Calculated properties

α-cristobalite SiO2(101) with 4.9 F per nm², ligand transfer F* + HCOOH → HCOO* + HF, which hands HCOO to a top Si atom (originally bonded to 3 O and 1 F), 1.63 nm² cell | r2SCAN+rVV10 | Bader atomic charge of the reacting silicon atom in the transition-state structure 3.37 e | Bader atomic charge of the reacting fluorine atom in the transition-state structure -0.79 e | Bader atomic charge of the reacting hydrogen atom in the transition-state structure 0.70 e